DFT results

MACE-MPA-0+D3(BJ) (machine-learned potential) gives MgHfIrIn [F-43m] an average volume per atom of 17.4 Å^3/atom.
PBEsol+U gives FrCuO2 [Cmcm] (remark: doubtful) a me* of 1.52 m₀.
DFT (r2SCAN) predicts that InNiSb [F-43m] has an average volume per atom of 20.1 Å^3/atom.
DFT (r2SCAN) gives BeTe (beryllium telluride) [P42/mnm] (at p = 1 GPa) a lowest q = 0 optical phonon frequency ν_opt (minus sign if imaginary) of 18.86 cm-1, a lattice thermal conductivity at 300 K, averaged over x, y and z of 27.63 W/(m K), a κL perpendicular to c at 300 K of 21.82 W/(m K), a c-axis lattice thermal conductivity at 300 K of 39.25 W/(m K) and an average lattice thermal conductivity of the isotopically pure crystal at 300 K of 33.58 W/(m K).